First-principles data

At the DFT (r2SCAN) level, interstitial B in Ga3AlP4 [P-43m] (an ordered alloy) shows a d_NN(B–P) at q = +3 of 1.97 Å, a d_NN(B–P) at q = +1 of 1.88 Å, a d_NN(B–P) at q = 0 of 1.88 Å and a d_NN(B–P) at q = -1 of 1.82 Å.